DFT results

r2SCAN meta-GGA predicts that hcp Ru (21-31) twin boundary, Zr segregant (Ru substitutional site, 2.2 Å off the boundary plane, 1 solute/0.93 nm²) (remark: this method missed its lab check) has a segregation energy relative to a substitutional site in bulk Ru (negative = favorable segregation) of -0.81 eV.